Computed values

| Compound | Case | Functional | Remark | Result |
|---|---|---|---|---|
| ZnMgSe (Zn content 87.5%)/ZnSe, (001) orientation, at the in-plane lattice constant of ZnSe | - | HSE06 + SOC | - | electron barrier from the first layer into the second -0.008 eV; hole barrier from the first layer into the second -0.087 eV; theoretical first layer's gap 2.418 eV; theoretical second layer's gap 2.323 eV |
| Pbam Ru₅Si₃(110)/F4̄3m ScAuSn(110) | - | r2SCAN+rVV10 | this method failed a lab check: work of separation | work of separation 3.18 J/m² |
| P6₃mc BeO(112̄0)/F4̄3m AlSb(110) | - | r2SCAN+rVV10 | - | work of separation 0.02 J/m²; shortest distance across 2.04 Å; interface dipole -1.13 eV |
| Mg₃La/Si(001) | - | r2SCAN meta-GGA | - | interface energy 0.06 J/m² |
| C54-TiSi₂(010)/Si(001) interface with interstitial Cl | at a coverage of 1.35 × 10¹⁴ atoms cm⁻² | r2SCAN meta-GGA | another sort of site lies lower; the contact is strongly strained; a lone dopant may differ; an idealized interface; this method failed its lab check | energy relative to the main interface site (as an interstitial, in the interior of Si) 2.05 eV; energy relative to the main interface site (as an interstitial, in the interface) 0.00 eV; energy relative to the main interface site (in place of Si, in the first atomic layer of Si) -0.72 eV; energy relative to the main interface site (in place of Si, in the second atomic layer of C54-TiSi2) -0.66 eV; energy relative to the main interface site (in place of Si, in the interior of C54-TiSi2) 0.66 eV; energy relative to the main interface site (as an interstitial, in the interior of C54-TiSi2) 3.06 eV |
| Fd3̄m MgAl₂O₄(100)/P4/mmm TiAl(110) | - | r2SCAN+rVV10 | this method missed its lab check | electronic permittivity of the film along the normal 2.94 |
| Fm3̄m YN(100)/Fm3̄m CaS(100) | - | r2SCAN+rVV10 with HSE06 band edges | - | valence offset (film less substrate) 0.90 eV; conduction offset (film less substrate) -1.43 eV |
| Ir(111) in contact with LiCl(001) | - | r2SCAN+rVV10 | this method failed a lab check: a work of adhesion's change between two substrates | work of separation 0.45 J/m²; work of adhesion (at most twice the metal's surface energy) 0.45 J/m²; contact angle 148 degrees |